DFT results

KSCN [Pbcm] was studied in r²SCAN, where its rate of change of the band gap with pressure equals -64.2 meV/GPa, its calculated band-gap deformation potential dE_g/d ln V equals 1.16 eV, its calculated derivative of the smallest direct gap with respect to ln V equals 1.61 eV and its incompressibility K equals 18.0 GPa.
Within r²SCAN, SrPd2Sb2 [P4/nmm] is found to have a dip position in the reflection spectrum of 460 nm and a reflectivity at the dip wavelength of 21 %.
Within r²SCAN, CoRuIr [No. 44] is found to have a Ru–Ir nearest-neighbor distance of 2.59 Å and a Co–Ru nearest-neighbor distance of 2.61 Å.
Within r2SCAN+rVV10, C17H16O2 [No. 4] is found to have an electron density-of-states effective mass of 13 m0, an effective density of states for electrons at T = 300 K of 1.2e+21 per cm³, an energy separation between the two lowest conduction bands of 0.00 eV, an effective mass of holes of 21 m0, a valence-band density-of-states effective mass of 10 m0 and a valence-band effective DOS at 300 K of 8.4e+20 per cm³.
Sn3SbSe6 [No. 11] was studied in r2SCAN+rVV10, where its heat of formation equals -0.37 eV atom⁻¹.
TiPt4Zn3 [Pmma] was studied in r²SCAN, where its volume-normalised absorption cross-section of a small spherical particle in water over 400–700 nm equals 12 μm²/μm³ and its volume-normalised absorption cross-section of a small spherical particle in water over 700–1350 nm equals 4.0 μm²/μm³.
Ba4UTi3O12 [I4/mmm] was studied in r2SCAN+U shifted to the HSE06 gap, where its ordinary refractive index at 589 nm equals 2.10 and its index of refraction for c-polarized light (589 nm) equals 2.30.
Gd2ZnSb4 [No. 115] was studied in r2SCAN+rVV10, where its heat of formation equals -0.80 eV atom⁻¹.
K8Cr4UO18(NO3)2 [No. 2] was studied in r2SCAN shifted to the HSE06 gap, where its RI at 589 nm (vibration direction 51° from b) equals 1.78, its real part of the refractive index at 589 nm with the electric field 28° off the a axis equals 1.84 and its refractive index at 589 nm at 22° to the c axis equals 1.85.
Within r2SCAN+rVV10, K2PbCdCl6 [No. 99] is found to have a heat of formation of -1.71 eV atom⁻¹.
Within r²SCAN, AgZnF3 [No. 148] is found to have a hole effective mass m_h* in the (001) plane of 7.4 m0 and a hole mass parallel to the c-axis of 3.4 m0.
Within r²SCAN, LaYNi2Al4 [No. 38] is found to have a bulk modulus K of 87 GPa.